crystal, symmetry, theory, result
trigonal Bi2Mg4O9, P-3c1, G0W0@r²SCAN, "computed minimum direct gap minus fundamental gap from G0W0, excluding exciton binding 0.03 eV"
orthorhombic BaAl4S7, Pmn21, HSE06, ΔEf -1.47 eV/atom